First-principles data

a 6-atom Cu cluster on α-cristobalite SiO2(101) with 4.9 Si-H per nm², lowest form found, unreacted with the surface / rev-vdW-DF2 (remark: the same calculation in r2SCAN+rVV10 missed its lab check; rests on an intact structure that is metastable against reacting with the surface) / energy gain per atom on clustering of isolated adatoms (positive if clustering is favourable) 1.90 eV / energy per atom relative to the bulk metal 1.53 eV / mean adsorption energy per atom relative to free atoms (positive = exothermic) 2.07 eV / dissociation energy into adsorbed 4-atom and 2-atom clusters 2.31 eV / dissociation energy into adsorbed 3-atom and 3-atom clusters 3.58 eV
Si(100)-(2×1), with one H on each dimer atom, C atom (in C5H13O2Si; bonded to 3 H and C) of the adsorbed product of the step Si-H* + Si(nPr)(OMe)3 → Si-Si(nPr)(OMe)2* + MeOH, coverage 0.85 per nm² / r2SCAN+rVV10 (remark: the product may have lower forms) / r(C-H) 1.09 Å / bond length d(C-C) 1.52 Å / height above the topmost non-hydrogen atom of the adsorbate-free surface 4.1 Å
non-crystalline InGaZnO4, In atom (neighbours O at 2.03, 2.09, 2.11, 2.22 and 2.26 Å; nearest metal Zn at 3.07 Å; 2.07 Å from the defect) at an O vacancy (charge +2; the missing O was bonded to 3 In; nearest metals In at 2.1 Å, In at 2.2 Å, In at 2.2 Å, Zn at 3.0 Å and In at 3.2 Å) / LAK ΔSCF on r2SCAN geometries (remark: not checked against measurements; a learned potential made the glass; without the cell's charged background, about 0.2 eV higher per unit of positive charge) / In 3d chemical shift in binding energy, referenced to the average of all In sites in the defect-free film 0.27 eV
pristine Mo(110), C atom (in C5H5Co; bonded to H, 2 C and Co; one of 5 alike) of the adsorbed product of the step Co(C5H5)(CO)* → Co(C5H5)* + CO* (earlier: CoCp(CO)2 dissociates at its bond to CO), 0.89 nm⁻² coverage / PBEsol ΔSCF on r2SCAN+rVV10 geometries (remark: not checked against measurements; the product may have lower forms) / core-level C 1s binding-energy shift (relative to C bonded to H, 2 C and Co in gaseous CoCp(CO)2, after adding the adsorbate-free surface's work function) -1.84 eV
MoSi2 in I4/mmm, interstitial Si / LAK + defect scattering theory (remark: not checked against measurements; only the initial slope, as a whole at.% may add far less; may not be converged with the cell's size; another form has nearly the same energy) / orientationally averaged specific residual resistivity (dilute limit) 328 μΩ cm per at.%
wurtzite GaN with 16.7% Y on the cation sublattice, zero stress, one Ga40Y8N48 special quasirandom structure (SQS) / r²SCAN (remark: the same calculation in r2SCAN+rVV10 missed its lab check) / high-frequency relative permittivity ε_∞ perpendicular to c 5.74 / optical dielectric constant along the c-axis 5.84
monoclinic hafnium oxide in P2_1/c, no. 14, interstitial ruthenium (Ru_i), μ_tot(q = +3) = 1 μB, μ_tot(q = +2) = 2 μB / r²SCAN (remark: a lower electronic state was found; the spin is unsure; such energies were too low in their lab check) / vertical emission energy for radiative electron capture at charge state +3 1.46 eV
amorphous Al2O3 with 7.2 OH/nm², tetrakis(dimethylamido)molybdenum adsorbed on a full inhibitor layer of (dimethylamino)trimethylsilane (bound by SiMe3(NMe2) + H* → SiC3H9* + C2H7N; 2.7 per nm²), cell footprint 1.11 nm² / transition-state theory on rev-vdW-DF2//r2SCAN+rVV10 (remark: not checked against measurements; one patch of a glass that a learned potential made; the slab has a lower form; with estimated vibrations) / base-10 logarithm of the rate constant for desorption of the intact molecule in s⁻¹ at 150 °C 12.8